- rhombohedral AgLiTaNbO6 (space group R3), +2% uniaxial strain along [0001], other dimensions held: DFT-PBEsol (remark: doubtful: it includes the strain energy of another functional's geometry) strain energy per atom 9.433 meV atom⁻¹